monoclinic TlBiO₂ (P2/c, #13)
functional: r2SCAN+rVV10
remark: no self-trapped carrier was found
stabilization energy due to electron self-trapping: 0.00 eV

orthorhombic TaOF₃ (tantalum oxytrifluoride) (Cmcm, #63)
functional: r2SCAN+rVV10
calculated monolayer Eg,dir − Eg: 0.00 eV
single-layer E_vac − E_VBM (E_vac − EF for a metal): 10.19 eV
vacuum level difference across the freestanding monolayer: 0.00 eV
calculated band gap increase from bulk to freestanding monolayer: 0.12 eV
2D magnetization M2D of a freestanding layer: 0 μB per nm²